{"formula": "CoZn3Te4", "sg": "P-42m", "xc": "HSE06 hybrid DFT", "magnetic moment [μB per atom]": 0.00}